Simulation summary

| crystal | case | functional | remark | BE(Cu 2p3/2) relative to the Fermi edge with single-line experimental calibration [eV] | Cu 2p3/2 chemical shift referenced to the substrate's own Cu 2p3/2 line [eV] | Cu 2p3/2 initial-state shift vs. the substrate line [eV] | Cu 2p3/2 XPS shift due to final-state effects, measured from the substrate's own peak [eV] |
|---|---|---|---|---|---|---|---|
| adsorbate-free Cu (111) facet | surface Cu atom (bonded to 9 Cu, and to Ga of the adsorbate; 0.1 Å below the adsorbate-free surface's top heavy atom) beside intact adsorbed GaF3, θ = 1.14 nm⁻² | r²SCAN ΔSCF on r²SCAN+rVV10 geometries | its lab check passed, but had no case like this | 932.98 | 0.17 | 0.28 | -0.11 |